{"compound": "Dy2O3", "space_group": "Ia-3", "system": "substitutional Ni impurity at the Dy site, at the 8a Wyckoff position with 6 O nearest neighbours, average distance 2.28 Å", "method": "DFT-r2SCAN", "remark": "this charge state isn't settled", "distance between Ni and its nearest neighbor O in the +3 charge state [angstrom]": 1.87, "Ni dopant offset from the lattice site at q = +3 [angstrom]": 0.29}